Task: estimate the RPBE result for GaAl3As4 (P-3m1) (-3.6% biaxial strain in the (11-20) plane, other dimensions held).
Answer: DOS within ~0.2 eV of EF 0.243 states/eV per atom

Task: estimate the DFT (PBE) result for Ga2Al2N3As (Pm).
Answer: DOS within ~0.2 eV of EF 0.026 states/eV per atom

Q: What does DFT (PBE) give for MoTiTe4 (P-3m1)?
A: The DOS within ~0.2 eV of EF is 0.488 states/eV per atom.

Task: estimate the DFT-LDA result for InGa4N3As2 (R3m).
Answer: DOS within ~0.2 eV of EF 0.107 states/eV per atom